Computed values

* LaMgPt2Ga2 (space group P-3m1): r2SCAN volume 19.6 Å³/atom
* orthorhombic CaY₂Ag₃In₃ (space group Amm2): r2SCAN volume 23.4 Å³/atom
* monoclinic Mn₂Nb₃VO₁₂ (space group Pc): r²SCAN+U volume 11.4 Å³/atom
* triclinic RbScSn₂F₈ (space group P1̄): r2SCAN volume 17.5 Å³/atom
* monoclinic Sc₄SnBiTe₂ (space group P2/m): r²SCAN+rVV10 volume 25.7 Å³/atom
* rhombohedral MgHg₃Cl₈ (space group R3̄m): r²SCAN+rVV10 volume 24.7 Å³/atom
* K3NpCl6 (space group P21/c): r²SCAN+U volume 32.3 Å³/atom
* tetragonal VNi₆Zn (space group P4/mmm): r2SCAN volume 10.9 Å³/atom
* rhombohedral TlLa₇Cl₁₂ (space group R3̄): r²SCAN+rVV10 volume 30.9 Å³/atom
* monoclinic Tl₂PaCl₇ (space group C2/c): r²SCAN+rVV10 volume 27.3 Å³/atom
* monoclinic Zr₃Ni₃PdAs₄ (space group Pm): r2SCAN volume 16.6 Å³/atom
* tetragonal Mg₉InGa₂ (space group P4/mmm): r2SCAN volume 20.8 Å³/atom
* tetragonal Zr₂MoB₂ (space group P4/mbm): r2SCAN volume 13.8 Å³/atom
* orthorhombic NbCo₂P (space group Pnma): r2SCAN volume 12.1 Å³/atom
* tetragonal CaAg₄Al₂ (space group I4/mmm): r2SCAN volume 18.5 Å³/atom
* tetragonal Cs₂CrCl₂F₄ (space group I4/mmm): r²SCAN+U+rVV10 volume 21.8 Å³/atom
* La2Fe2Si2B (space group C2/m): r2SCAN volume 18.6 Å³/atom
* monoclinic Ba₂AgPuO₆ (space group C2/m): r2SCAN volume 16.0 Å³/atom
* hexagonal CaPd₃Sn₂ (space group P6/mmm): r2SCAN volume 20.7 Å³/atom
* tetragonal Sc₂TiNi₉ (space group P4/mmm): r2SCAN volume 12.0 Å³/atom
* monoclinic CsCrP₂O₇ (space group P2₁/c): r²SCAN+U volume 13.9 Å³/atom
* K4NaF5 (space group R-3m): r2SCAN volume 17.4 Å³/atom
* C10H8O8Zn (space group C2/c): r²SCAN+rVV10 volume 9.4 Å³/atom
* orthorhombic LiYb₄AuO₈ (space group Cmmm): r2SCAN volume 12.1 Å³/atom